DFT results

r2SCAN+rVV10 predicts that CsYCdSe3 (Cmcm) has a Vzz at the Cd nucleus of -7.09 ×10²¹ V/m² and an asymmetry parameter η of the Cd EFG tensor of 0.06.
r2SCAN gives EuPd3S4 (Pm-3n) a Vzz at the Eu nucleus of 0.00 ×10²¹ V/m², a Vzz at the S nucleus of -14.4 ×10²¹ V/m², an asymmetry parameter η of the S EFG tensor of 0.00, a magnitude of the S quadrupole coupling constant of 24.2 MHz and a max. NQR freq. (S) of 12.1 MHz.
r2SCAN+rVV10 gives tetragonal Cd₂GeSiAs₄ (#82) a Vzz at the Ge nucleus of 0.091 ×10²¹ V/m², an asymmetry parameter η of the Ge EFG tensor of 0.00, a magnitude of the Ge quadrupole coupling constant of 0.430 MHz, a max. NQR freq. (Ge) of 0.072 MHz, a Vzz at the Si nucleus of 0.167 ×10²¹ V/m² and an asymmetry parameter η of the Si EFG tensor of 0.00.
r2SCAN gives cubic Ga₄Pd₁₃Y₆ (#229) a Vzz at the Y nucleus of 1.61 ×10²¹ V/m², an asymmetry parameter η of the Y EFG tensor of 0.00, a Vzz at the Ga nucleus of 9.28 ×10²¹ V/m², an asymmetry parameter η of the Ga EFG tensor of 0.00, a magnitude of the Ga quadrupole coupling constant of 38.4 MHz and a max. NQR freq. (Ga) of 19.2 MHz.